According to r2SCAN, monoclinic CaO$_{6}$Se$_{2}$ in No. 14 has an E(VB) − E(VB−1) of 0.00 eV.
At the r2SCAN level, monoclinic CsMg$_{2}$Pb$_{2}$Rb$_{3}$ in No. 6 shows an E(VB) − E(VB−1) of 0.14 eV.
According to r2SCAN+rVV10, K2CaCdBi2 in Ibam has an E(VB) − E(VB−1) of 0.03 eV.
At the r2SCAN level, tetragonal Hf$_{3}$Ni$_{4}$Sb$_{4}$ in No. 121 shows an E(VB) − E(VB−1) of 0.00 eV.
According to r2SCAN+rVV10, rhombohedral Cl$_{6}$LaNa$_{2}$Tl in No. 146 has an E(VB) − E(VB−1) of 0.77 eV.
According to r2SCAN+rVV10, orthorhombic AlPS$_{4}$ (aluminum thiophosphate) in No. 16 has an E(VB) − E(VB−1) of 0.69 eV.
At the r2SCAN+rVV10 level, orthorhombic Rb$_{2}$ZnCl$_{4}$ (rubidium tetrachlorozincate) in No. 62 shows an E(VB) − E(VB−1) of 0.00 eV.
At the r2SCAN+rVV10 level, NaIn2AcBr6 in R3 shows an E(VB) − E(VB−1) of 0.03 eV.
At the r2SCAN level, YAlO3 in Imma shows an E(VB) − E(VB−1) of 0.09 eV.
According to r2SCAN, AgIn(SeO4)2 in C2/m has an E(VB) − E(VB−1) of 0.23 eV.
According to r2SCAN, tetragonal Pd$_{4}$Sb$_{4}$TiZr$_{2}$ in No. 121 has an E(VB) − E(VB−1) of 0.31 eV.
According to r2SCAN+rVV10, triclinic C$_{16}$H$_{16}$N$_{4}$O$_{3}$ in No. 2 has an E(VB) − E(VB−1) of 0.12 eV.
At the r2SCAN level, rhombohedral Sc$_{2}$Se$_{3}$ (scandium(III) selenide) in No. 167 shows an E(VB) − E(VB−1) of 0.03 eV.
According to r2SCAN, RbNaSnF6 in Pbcn has an E(VB) − E(VB−1) of 0.00 eV.
According to r2SCAN, barium tungstate-II has an E(VB) − E(VB−1) of 0.00 eV.
According to r2SCAN, tetragonal Bi$_{2}$PtRuZr$_{2}$ in No. 122 has an E(VB) − E(VB−1) of 0.00 eV.